DFT results

| Formula | Symmetry | Case | Method | Remark | Result | measured |
|---|---|---|---|---|---|---|
| Nb4MoAl | P4/mmm, #123 | - | r²SCAN | - | DOS near E_F (about ±0.2 eV) 0.560 states/eV per atom; direction-averaged ω_p 4.381 eV; ab-plane unscreened plasma frequency 4.880 eV; ħω_p,c 3.155 eV; ρ_0λ averaged over transport directions 12.91 10⁻¹⁶ Ω m²; ρλ perpendicular to the c-axis 10.64 10⁻¹⁶ Ω m² | - |
| InAsO3 | R3m, #160 | - | HSE | - | E_f -1.4 eV per atom | - |
| hydrogen | P63/mmc, #194 | at 1 GPa | PET-MAD-S 1.6+D3(BJ) (machine-learned potential) | without LO-TO splitting | highest-frequency Γ mode without LO–TO splitting 4444 cm⁻¹ | - |
| CsHgBiBr3Cl3 | P1, #1 | - | r²SCAN | - | E_f -1.2 eV per atom | - |
| BaCaHgF6 | Imm2, #44 | - | GGA-PBEsol | - | static relative permittivity 11 | - |
| Cd2GaAl2 | P2/m, #10 | - | HSE | doubtful: it includes the strain energy of another functional's geometry | E_f 0.2 eV per atom | - |
| CuNbO3 | C2/m, #12 | +3% biaxial strain in the (100) plane | GGA-PBEsol | doubtful | mean electronic dielectric constant ε_∞ 6.252; direction-averaged n(0) 2.500 | - |
| ZnAg6Al | P-6m2 | - | HSE | doubtful: it includes the strain energy of another functional's geometry | E_f 0.0 eV per atom | - |
| RbNaMg2P2 | P4mm, #99 | - | GGA-PBEsol | - | E_f -0.6 eV per atom | - |
| Ge3Si2C | P3m1 | +2.4% biaxial strain in the (11-20) plane, other dimensions held | r²SCAN+SOC | - | DOS near E_F (about ±0.2 eV) 0.064 states/eV per atom; strain energy per atom 15.04 meV/atom; direction-averaged in-plane stress σ_ip (positive for tension) 5.212 GPa | - |
| geikielite (magnesium titanium trioxide) | - | +3% biaxial strain in the (11-20) plane | HSE | - | computed band gap 5.1 eV | unstrained MgTiO3 (geikielite, R-3): band gap 3.7 eV |
| ordered Sb2S2.5Te0.5 | C2/m, #12 | - | r²SCAN | doubtful | angle between the a and c axes of the conventional cell 98.66 ° | - |
| Na2AgF3 | Immm, #71 | - | r²SCAN+D4 | doubtful: it includes the strain energy of another functional's geometry | E_f -2.4 eV per atom | - |
| RbCsMgBrCl3 | I4mm, #107 | +3% biaxial strain in the (001) plane, other dimensions held | HSE | - | lowest optical-branch frequency at the BZ center (negative for an imaginary mode) 42.62 cm⁻¹ | - |
| NaGaGe | P63/mmc, #194 | - | SevenNet-0+D3(BJ) (machine-learned potential) | doubtful: it relaxed to a cell whose proportions differ from the given one's by over 8% | volume 22 A^3/atom | - |
| Hf2Ti3Rh | R-3m, #166 | - | OFR2 | - | E_f -0.3 eV per atom | - |